DFT results

| Compound | Symmetry | Method | Cell volume per atom [Å3/atom] |
|---|---|---|---|
| TbNi2Ir3 | No. 191 | r2SCAN | 15.6 |